Calculated properties

HSE06-D3(BJ)//r2SCAN+rVV10 run on gaseous In(NMe2)3 (remark: only r2SCAN+rVV10 has a lab check's verdict) finished: dimerisation energy per dimer, negative if bound = -2.04 eV